Simulation summary

| formula | system | method | remark | nuclear quadrupole coupling constant C_Q of ⁶⁷Zn [MHz] |
|---|---|---|---|---|
| a-InGaZnO4 | Zn atom (bonded to 4 O; 3.51 Å from the defect) at an O vacancy (charge +2; the missing O was bonded to 1 Ga and 2 Zn; nearest metals Zn at 2.2 Å, Ga at 2.5 Å, Zn at 2.8 Å, Ga at 3.1 Å and Ga at 3.5 Å) | HSE06 on r2SCAN geometries | such values missed their lab check; a learned potential made the glass | 22.9 |